## lithium chromium oxide Li$_{3}$CrO$_{4}$ in P2$_{1}$2$_{1}$2$_{1}$, orthorhombic
r²SCAN+U results
DOS effective mass m$_{d}$* of the conduction band: 15 m_0
conduction band effective density of states N$_{c}$ at 300 K: 1.4e+21 cm^-3
CB1–CB2 separation within the CBM spin channel: 0.00 eV
energy distance to the bottom of the conduction band of opposite spin: 0.94 eV
hole eff. mass: 13 m_0
hole density-of-states effective mass: 11 m_0

## GeLi$_{2}$SrTe$_{4}$ in I$\bar{4}$2m, tetragonal
r²SCAN+rVV10 results
DOS effective mass m$_{d}$* of the conduction band: 0.30 m_0
conduction band effective density of states N$_{c}$ at 300 K: 4.1e+18 cm^-3
energy distance from the lowest conduction band to the next: 2.81 eV
hole eff. mass: 0.51 m_0
hole density-of-states effective mass: 0.54 m_0
N$_{V}$ (300 K): 9.9e+18 cm^-3